First-principles data

Zr4V4SnGe3 (zirconium vanadium tin germanide) (space group I4mm, #107); r2SCAN meta-GGA; density of states within about 0.4 eV of the Fermi level 0.484 states/eV per atom; shear modulus (Hill average) 70.04 GPa; Young's modulus (Hill average) 181.7 GPa; highest zone-centre vibration of the computed cell 304.7 cm⁻¹; energy of mixing from ZrVSn and ZrVGe in the P4/nmm structure 21.34 meV/atom; Poisson's ratio (Hill average) 0.297
Ba-Mg-In-Al compound Ba2MgInAl6 (space group C222, #21); MS2; density of states within about 0.4 eV of the Fermi level 0.257 states/eV per atom
Mn3WB8 (space group Fmmm); r2SCAN meta-GGA; density of states within about 0.4 eV of the Fermi level 0.333 states/eV per atom; spin polarisation near the Fermi level 29.30 %; highest zone-centre vibration of the computed cell 885.7 cm⁻¹; largest spin moment on one atom 3.427 μB
MgCu4P2 (space group P42/mnm), -1.6% biaxial strain in the (001) plane; r2SCAN meta-GGA; density of states within about 0.4 eV of the Fermi level 0.131 states/eV per atom; energy relative to the unstrained cell 3.731 meV/atom; mean in-plane stress, positive in tension -2.969 GPa
Y2CuLiC (yttrium copper lithium carbide) (space group P4/mmm, #123); DFT-LDA; density of states within about 0.4 eV of the Fermi level 0.821 states/eV per atom
Zr-Ti-Cu-Ag compound Zr6Ti4CuAg (space group I4/mmm, #139); SOGGA; density of states within about 0.4 eV of the Fermi level 1.123 states/eV per atom; energy of mixing from Zr3Ti2Ag and Zr3Ti2Cu in the P4/mmm structure 12.76 meV/atom
Al2 As3 B5 P4 (space group R3m, #160); HSE06 hybrid DFT; density of states within about 0.4 eV of the Fermi level 0.065 states/eV per atom
Mo1 Nb3 S5 Se3 (space group P3m1, #156); MS-PBEl; density of states within about 0.4 eV of the Fermi level 0.535 states/eV per atom
cubic lanthanum dihydride; LAK; density of states within about 0.4 eV of the Fermi level 0.297 states/eV per atom
Nb8Cu3Ag (space group I4mm); DFT-LDA; density of states within about 0.4 eV of the Fermi level 0.796 states/eV per atom
ZrTiTa2Mo6 (space group Amm2); DFT (PBEsol); density of states within about 0.4 eV of the Fermi level 0.843 states/eV per atom; shear modulus (Hill average) 76.35 GPa; Young's modulus (Hill average) 204.9 GPa; highest zone-centre vibration of the computed cell 281.1 cm⁻¹; energy of mixing from TiTaMo3 and ZrTaMo3 in the Fmm2 structure 3.917 meV/atom; Poisson's ratio (Hill average) 0.342
Sc-Ir-Ru-Pt compound Sc6IrRuPt4 (space group C2/m, #12); BEEF-vdW (remark: doubtful: the cells may differ in a second way, such as a distortion that only some of them made, so their differences needn't come from the stated change); density of states within about 0.4 eV of the Fermi level 0.588 states/eV per atom
TaV3C4 (tantalum vanadium carbide) (space group Pm-3m, #221); DFT (PBEsol); density of states within about 0.4 eV of the Fermi level 0.527 states/eV per atom; shear modulus (Hill average) 229.4 GPa; Young's modulus (Hill average) 557.4 GPa; highest zone-centre vibration of the computed cell 762.4 cm⁻¹; energy of mixing from TaC and VC in the Fm-3m structure 52.78 meV/atom; Poisson's ratio (Hill average) 0.215
Nb-W compound Nb3W (space group Pm-3n, #223); vdW-DF3-opt2; density of states within about 0.4 eV of the Fermi level 1.206 states/eV per atom
Se6 Ta1 Te2 Ti3 (space group P2/m, #10); r2SCAN+rVV10; density of states within about 0.4 eV of the Fermi level 0.431 states/eV per atom
Ga5AlN4As2 (space group P3m1); MGGAC; density of states within about 0.4 eV of the Fermi level 0.076 states/eV per atom
Fe-Cu-Pt compound FeCu2Pt (space group P4/mmm, #123); r2SCAN meta-GGA; density of states within about 0.4 eV of the Fermi level 0.564 states/eV per atom; spin polarisation near the Fermi level -64.15 %; highest zone-centre vibration of the computed cell 258.4 cm⁻¹; largest spin moment on one atom 3.254 μB
L12 PtPd3; vdW-DF-cx; density of states within about 0.4 eV of the Fermi level 1.657 states/eV per atom
Ge5 Si3 W4 (space group Imm2, #44), P = 5 GPa; HSE06 hybrid DFT; density of states within about 0.4 eV of the Fermi level 0.102 states/eV per atom
Ca-Mg compound Ca3Mg (space group P6_3/mmc, #194); DFT-LDA; density of states within about 0.4 eV of the Fermi level 1.154 states/eV per atom; energy of mixing from Mg and Ca in the P63/mmc structure -28.84 meV/atom
Ca3In6BiSb2 (calcium indium bismuth antimonide) (space group C2/m, #12); r2SCAN meta-GGA; density of states within about 0.4 eV of the Fermi level 0.401 states/eV per atom; energy of mixing from CaIn2Bi and CaIn2Sb in the P4/mmm structure 0.384 meV/atom
Ge4 Si1 Sn7 (space group P3m1, #156); r2SCAN+rVV10; density of states within about 0.4 eV of the Fermi level 0.097 states/eV per atom
Ge1 P8 Si5 (space group R-3m, #166); r2SCAN meta-GGA; density of states within about 0.4 eV of the Fermi level 0.333 states/eV per atom; highest zone-centre vibration of the computed cell 446.2 cm⁻¹; energy of mixing from Ge3P4 and Si3P4 in the Fd-3m structure 15.61 meV/atom
Ti4IrPt3Ge4 (space group P-43m); DFT (PBEsol); density of states within about 0.4 eV of the Fermi level 0.732 states/eV per atom; shear modulus (Hill average) 50.15 GPa; Young's modulus (Hill average) 137.0 GPa; highest zone-centre vibration of the computed cell 286.2 cm⁻¹; energy of mixing from TiPtGe and TiIrGe in the F-43m structure -1.998 meV/atom; Poisson's ratio (Hill average) 0.366